Formula; System; Theory; Remark; Mean static dielectric constant at fixed strain; εzz(0) at fixed strain, z along the film normal, long and twofold axes perpendicular to z; one third of the trace of the optical dielectric tensor; Smallest principal value of εr^S (static); Intermediate principal clamped static permittivity ε^S; Maximum principal value of the clamped static dielectric tensor (constant strain)
ZrO2:La (12.5 cat%) in the monoclinic P21/c phase with compensating V_O on 3.12% of sites; lattice-matched to the polar phase's (001) plane under +2% biaxial strain, own minimum-energy orientation, cation disorder from a single Zr28La4O62 SQS; DFT (LDA); not checked against measurements; 20.3; 22.6; 5.18; 17.7; 20.7; 22.6